{"formula": "interstitial copper within the layer of free-standing single-layer 2H-MoTe2", "xc": "rev-vdW-DF2", "remark": "not checked against measurements", "binding energy of the free neutral atom to the sheet (positive if bound) [eV]": 1.62}
{"formula": "O adatom on freestanding monolayer 2H-WS2 under 2% biaxial tensile strain", "xc": "HSE", "remark": "not checked against measurements", "binding energy of the free neutral atom to the sheet (positive if bound) [eV]": 2.95}
{"formula": "interstitial vanadium inside the layer in free-standing monolayer 2H-MoS2", "xc": "HSE", "remark": "the same atoms are lower as another defect; not checked against measurements", "binding energy of the free neutral atom to the sheet (positive if bound) [eV]": 0.05}
{"formula": "Sb adatom on a freestanding 1T-phase HfS2 monolayer", "xc": "rev-vdW-DF2", "remark": "not checked against measurements", "binding energy of the free neutral atom to the sheet (positive if bound) [eV]": 0.84}
{"formula": "Sb adatom on a freestanding 1T-phase HfSe2 monolayer", "xc": "HSE", "remark": "not checked against measurements", "binding energy of the free neutral atom to the sheet (positive if bound) [eV]": 0.28}
{"formula": "an adatom of Ti on free-standing monolayer GaSe", "xc": "r2SCAN+rVV10", "remark": "the same atoms are lower as another defect; not checked against measurements", "binding energy of the free neutral atom to the sheet (positive if bound) [eV]": 2.69}
{"formula": "an adatom of Hf on free-standing monolayer h-BN", "xc": "r2SCAN+rVV10", "remark": "not checked against measurements", "binding energy of the free neutral atom to the sheet (positive if bound) [eV]": 0.87}
{"formula": "extra Ti atom at an interstitial site inside free-standing monolayer InSe", "xc": "r2SCAN+rVV10", "remark": "the same atoms are lower as another defect; not checked against measurements", "binding energy of the free neutral atom to the sheet (positive if bound) [eV]": 2.85}
{"formula": "H adatom on free-standing monolayer GaS", "xc": "HSE", "remark": "the same atoms are lower as another defect; not checked against measurements", "binding energy of the free neutral atom to the sheet (positive if bound) [eV]": 0.35}
{"formula": "an adatom of Au on free-standing monolayer 1T-PtSe2", "xc": "r2SCAN+rVV10", "remark": "not checked against measurements", "binding energy of the free neutral atom to the sheet (positive if bound) [eV]": 1.57}
{"formula": "an adatom of W on free-standing monolayer WSi2N4", "xc": "HSE", "remark": "not checked against measurements", "binding energy of the free neutral atom to the sheet (positive if bound) [eV]": 0.02}
{"formula": "Cr adatom on a freestanding 2H-MoSe2 monolayer", "xc": "r2SCAN+rVV10", "remark": "not checked against measurements", "binding energy of the free neutral atom to the sheet (positive if bound) [eV]": 1.16}
{"formula": "interstitial W inside the layer in free-standing monolayer WSe2 (2H) under 4% biaxial tension", "xc": "r2SCAN+rVV10", "remark": "not checked against measurements", "binding energy of the free neutral atom to the sheet (positive if bound) [eV]": 5.08}
{"formula": "an adatom of Sb on free-standing monolayer 1T-SnSe2", "xc": "rev-vdW-DF2", "remark": "depends on the cell's size; not checked against measurements", "binding energy of the free neutral atom to the sheet (positive if bound) [eV]": 2.49}
{"formula": "an adatom of Au on free-standing monolayer GeSe (puckered)", "xc": "r2SCAN+rVV10", "remark": "not checked against measurements", "binding energy of the free neutral atom to the sheet (positive if bound) [eV]": 2.03}
{"formula": "an adatom of Co on free-standing monolayer phosphorene", "xc": "rev-vdW-DF2", "remark": "the same atoms are lower as another defect; not checked against measurements", "binding energy of the free neutral atom to the sheet (positive if bound) [eV]": 3.69}
{"formula": "an adatom of O on free-standing monolayer GeS (puckered)", "xc": "r2SCAN+rVV10", "remark": "the same atoms are lower as another defect; depends on the cell's size; not checked against measurements", "binding energy of the free neutral atom to the sheet (positive if bound) [eV]": 4.54}
{"formula": "Ti_ads on the S surface of free-standing monolayer 2H-MoSSe (Janus)", "xc": "rev-vdW-DF2", "remark": "not checked against measurements", "binding energy of the free neutral atom to the sheet (positive if bound) [eV]": 3.70}
{"formula": "an adatom of S on free-standing monolayer SnS (puckered)", "xc": "r2SCAN+rVV10", "remark": "not checked against measurements", "binding energy of the free neutral atom to the sheet (positive if bound) [eV]": 2.80}
{"formula": "Ti adatom on a freestanding 1T-phase ZrSe2 monolayer", "xc": "rev-vdW-DF2", "remark": "depends on the cell's size; not checked against measurements", "binding energy of the free neutral atom to the sheet (positive if bound) [eV]": 5.02}
{"formula": "extra Cl atom at an interstitial site inside free-standing monolayer BiOCl", "xc": "rev-vdW-DF2", "remark": "the same atoms are lower as another defect; not checked against measurements", "binding energy of the free neutral atom to the sheet (positive if bound) [eV]": -3.22}